Simulation summary

formula, space group, case, method, remark, result
TiRuFeGe, F-43m, -, HSE06, -, computed smallest direct gap 1.492 eV
Sc2RhGa8, "Cmmm, no. 65", "neutral V_Ga (site 3 of 3), relative to the pure elements, supercell of 33 atoms", r2SCAN+D3(BJ), -, formation energy 1.36 eV
RhCu2Al3, "P4/mmm, no. 123", -, r²SCAN, -, lattice constant a 3.015 Å; lattice constant c 8.617 Å
ScCo2, "Fd-3m, no. 227", "neutral V_Co, in the scandium-rich limit, using a cell of 24 atoms", PBEsol, -, formation energy 1.57 eV
SnSi2, "P2/m, no. 10", "N_Si (site 2 of 4), 1 of 16 replaced", r²SCAN, -, substitution energy 1.09 eV
Co9Ag7, "P3m1, no. 156", "Ni_Co (site 8 of 9), 11.1% Ni-doped", HSE06, doubtful: the cell isn't fully relaxed, density of states within about 0.4 eV of the Fermi level 0.290 states/eV per atom; spin polarisation near the Fermi level -22.44 %; net spin moment of the cell 17.77 μB; largest spin moment on one atom 2.336 μB
Cu2Pd3O8, Imm2, -, LDA, -, density of states within about 0.4 eV of the Fermi level 0.426 states/eV per atom
YAu2Al4Si, "P4/nmm, no. 129", "Pt_Au (5-fold site), 1 of 8 replaced", HSE06, -, density of states within about 0.4 eV of the Fermi level 0.202 states/eV per atom